hexagonal TiMoTe4 (space group No. 187), shear strain of +4.5% between the [11-20] and [0001] directions
functional: rev-vdW-DF2
density of states within about 0.2 eV of the Fermi energy: 0.325 states/eV per atom

trigonal HfPtSe4 (space group No. 164), -0.75% equibiaxial strain in (0001)
functional: rev-vdW-DF2
density of states within about 0.2 eV of the Fermi energy: 0.105 states/eV per atom
strain energy Es: 1.310 meV atom⁻¹
average in-plane stress (σxx + σyy)/2 (tensile > 0): -1.181 GPa

orthorhombic Hg2TeS (space group No. 46)
functional: SCAN
density of states within about 0.2 eV of the Fermi energy: 0.364 states/eV per atom

Cd4S3Se (space group C2/m), -1.5% biaxial strain in the (001) plane, other dimensions held
functional: DFT (PBE)
density of states within about 0.2 eV of the Fermi energy: 0.060 states/eV per atom
strain energy Es: 5.807 meV atom⁻¹
average in-plane stress (σxx + σyy)/2 (tensile > 0): -2.608 GPa

orthorhombic yttrium tritelluride (space group No. 63)
functional: vdW-DF-C09
density of states within about 0.2 eV of the Fermi energy: 0.240 states/eV per atom

tetragonal InLiO (space group No. 123), +1.5% equibiaxial strain in (110)
functional: DFT-LDA
density of states within about 0.2 eV of the Fermi energy: 0.158 states/eV per atom

Cu6SnSb (space group Pmm2), +1.5% uniaxial strain along [001]
functional: BLYP
remark: doubtful: it relaxed to a cell whose proportions differ from the given one's by over 8%
density of states within about 0.2 eV of the Fermi energy: 0.301 states/eV per atom
strain energy Es: 0.395 meV atom⁻¹
σ_uniaxial (tensile > 0): 0.362 GPa

rhombohedral MgGePBi (space group No. 160), +0.8% strain applied along the [1-100] axis
functional: PBE+SOC
remark: doubtful
density of states within about 0.2 eV of the Fermi energy: 0.383 states/eV per atom

rhombohedral ScTiO3 (space group No. 167), at the lattice parameters of ScYO3
functional: r2SCAN meta-GGA
density of states within about 0.2 eV of the Fermi energy: 0.707 states/eV per atom
spin polarization ratio near the Fermi energy: 100 %
maximum local spin moment: 0.772 μ_B

cubic Sr2NiMoSe6 (space group No. 225)
functional: DFT (PBEsol)
density of states within about 0.2 eV of the Fermi energy: 0.808 states/eV per atom
spin polarization ratio near the Fermi energy: 18.20 %
maximum local spin moment: 0.696 μ_B

VSn2PtS8, sheet
functional: DFT (PBEsol)
density of states within about 0.2 eV of the Fermi energy: 0.256 states/eV per atom
spin polarization ratio near the Fermi energy: 99.58 %
maximum local spin moment: 1.165 μ_B

D022 VPt3 (space group I4/mmm), on the lattice of VAl3
functional: DFT (PBE)
density of states within about 0.2 eV of the Fermi energy: 0.805 states/eV per atom
Fermi velocity averaged over the Fermi surface: 3.615 10⁵ m/s
spin polarization ratio near the Fermi energy: 24.10 %
maximum local spin moment: 0.714 μ_B
Drude plasma energy ħω_p averaged over directions: 4.981 eV
bare in-plane plasma frequency ωp,ab: 5.262 eV
measured: unstrained VPt3 (phase not stated): ordered moment 1 μB (for V, 1.7 K, atomically ordered)

monoclinic NbGeSiO6 (space group No. 3)
functional: r2SCAN meta-GGA
density of states within about 0.2 eV of the Fermi energy: 0.247 states/eV per atom

Sr2ZrMnO6 (space group P4/mmm)
functional: DFT (PBEsol)
remark: not the ground state; doubtful
density of states within about 0.2 eV of the Fermi energy: 0.217 states/eV per atom
spin polarization ratio near the Fermi energy: 80.06 %

Cr3Si-type triniobium aluminide
functional: AM05
density of states within about 0.2 eV of the Fermi energy: 1.554 states/eV per atom

orthorhombic YHfC4 (space group No. 47)
functional: revPBE
density of states within about 0.2 eV of the Fermi energy: 0.203 states/eV per atom

rhombohedral ZrTa4C5 (space group No. 166)
functional: LDA (VWN)
density of states within about 0.2 eV of the Fermi energy: 0.283 states/eV per atom

δ′-dititanium nitride (space group No. 141), -2.4% equibiaxial strain in (001)
functional: revTPSS
density of states within about 0.2 eV of the Fermi energy: 0.406 states/eV per atom
strain energy Es: 27.70 meV atom⁻¹
average in-plane stress (σxx + σyy)/2 (tensile > 0): -13.81 GPa

cubic nickel monosilicide (space group No. 216)
functional: LAK
density of states within about 0.2 eV of the Fermi energy: 0.478 states/eV per atom
Fermi velocity averaged over the Fermi surface: 8.589 10⁵ m/s

monoclinic GeSi6C (space group No. 6)
functional: GFN1-xTB (tight binding)
density of states within about 0.2 eV of the Fermi energy: 0.077 states/eV per atom

tetragonal Sr2RuSnO6 (space group No. 87), +0.8% strain applied along the [001] axis
functional: DFT (PBEsol)
density of states within about 0.2 eV of the Fermi energy: 0.466 states/eV per atom
spin polarization ratio near the Fermi energy: -99.02 %
maximum local spin moment: 1.359 μ_B

NdGeSi (space group Imma), -1.5% biaxial strain in the (001) plane
functional: r2SCAN meta-GGA
remark: doubtful
density of states within about 0.2 eV of the Fermi energy: 0.821 states/eV per atom
spin polarization ratio near the Fermi energy: 50.55 %

cubic SrPb3 (space group No. 221), -2% equibiaxial strain in (001)
functional: r2SCAN meta-GGA
remark: doubtful
density of states within about 0.2 eV of the Fermi energy: 0.430 states/eV per atom
Fermi velocity averaged over the Fermi surface: 4.993 10⁵ m/s
strain energy Es: 3.874 meV atom⁻¹

TaW4Mo3 (space group Cmmm), +2% uniaxial strain along [010]
functional: DFT-LDA
density of states within about 0.2 eV of the Fermi energy: 0.480 states/eV per atom

orthorhombic NaSn2 (space group No. 69)
functional: DFT (PBEsol)
density of states within about 0.2 eV of the Fermi energy: 0.433 states/eV per atom
Fermi velocity averaged over the Fermi surface: 9.343 10⁵ m/s
energy per atom referenced to the I4/mmm structure: 2.07 meV atom⁻¹

Sc6ZnInC2 (space group P4/mmm), on the lattice of Lu6ZnInC2
functional: DFT (PBE)
density of states within about 0.2 eV of the Fermi energy: 0.778 states/eV per atom

monoclinic CoAu2Ag (space group No. 12), -0.8% strain applied along the [100] axis
functional: revPBE
density of states within about 0.2 eV of the Fermi energy: 0.923 states/eV per atom
Fermi velocity averaged over the Fermi surface: 2.906 10⁵ m/s
spin polarization ratio near the Fermi energy: -70.74 %
maximum local spin moment: 1.806 μ_B

TaRu (space group P4/mmm), started as Cmmm
functional: rev-vdW-DF2
density of states within about 0.2 eV of the Fermi energy: 0.987 states/eV per atom
Fermi velocity averaged over the Fermi surface: 5.011 10⁵ m/s

trigonal TaHfC (space group No. 156)
functional: WC
density of states within about 0.2 eV of the Fermi energy: 0.936 states/eV per atom
Fermi velocity averaged over the Fermi surface: 3.018 10⁵ m/s

rhombohedral ZrHfGeN (space group No. 160), +3% strain applied along the [0001] axis
functional: DFT (PBEsol)
density of states within about 0.2 eV of the Fermi energy: 0.386 states/eV per atom
Fermi velocity averaged over the Fermi surface: 6.525 10⁵ m/s
σ_uniaxial (tensile > 0): 4.056 GPa

rhombohedral Ti2AlGaO6 (space group No. 146)
functional: vdW-DF-cx
density of states within about 0.2 eV of the Fermi energy: 0.515 states/eV per atom
spin polarization ratio near the Fermi energy: 99.96 %
maximum local spin moment: 0.884 μ_B

cubic palladium monosilicide (space group No. 198)
functional: DFT-LDA
density of states within about 0.2 eV of the Fermi energy: 0.316 states/eV per atom